Computed values

GFN1-xTB (tight binding) gives monoclinic PdNi3Si4 (Pm, #6) (remark: doubtful: it relaxed to a cell whose proportions differ from the given one's by over 8%) a shear modulus (Hill average) of 27.19 GPa, a Young's modulus (Hill average) of 74.81 GPa, a Poisson's ratio (Hill average) of 0.376, a longitudinal speed of sound in a polycrystal of 4.895 km/s, a transverse speed of sound in a polycrystal of 2.183 km/s and an elastic Debye temperature of 301.7 K.